Computed values

1. Al3Sc (Pm-3m), L12 structure, in hydrostatic tension: PBEsol (remark: past the first instability in r2SCAN) hydrostatic stress σ$_h$ (tension positive) at 12% average linear strain 14.8 GPa, hydrostatic stress σ$_h$ (tension positive) at 14% average linear strain 15.1 GPa, hydrostatic stress σ$_h$ (tension positive) at 16% average linear strain 15.2 GPa, hydrostatic stress σ$_h$ (tension positive) at 18% average linear strain 15.0 GPa, hydrostatic stress σ$_h$ (tension positive) at 20% average linear strain 14.7 GPa